Simulation summary

crystal, space group, functional, result
Ti2Zr3Pb5O15, Cmm2, DFT-r2SCAN, average Bader volume per Pb atom 20.7 Å^3; average Bader volume per Zr atom 10.1 Å^3; average Bader volume per Ti atom 7.2 Å^3; average Bader volume per O atom 13.3 Å^3
NpBa2K3Se6, C2/m, r2SCAN+rVV10, 3p-projected electron count per K site in the occupied bands 6.0; band center ε_3p − E_VBM of occupied K states -13.19 eV; 5p-projected electron count per Ba site in the occupied bands 6.0; band center ε_5p − E_VBM of occupied Ba states -12.12 eV; 6d-projected electron count per Np site in the occupied bands 2.5; 5f-projected electron count per Np site in the occupied bands 3.9